Simulation summary

Within DD-r2SCANH, tetragonal Ba3FInO4 (space group #140) is found to have a computed min. direct gap of 6.033 eV.
Within LDA, tetragonal Al2As4SnZn (space group #121) (remark: doubtful: it includes the strain energy of another functional's geometry) is found to have an enthalpy of formation of -0.3 eV/atom.
Within r²SCAN, AgInAt4 (space group I-4) (+1.6% biaxial strain in the (001) plane, other dimensions held) is found to have a total energy per atom referenced to zero strain of 0.978 meV atom⁻¹ and an average in-plane stress (σ_xx + σ_yy)/2 (tensile > 0) of 0.200 GPa.
trigonal Hf3SSe4Te (space group #156) was studied in HSE06+D3(BJ), where its enthalpy of formation equals -1.5 eV/atom.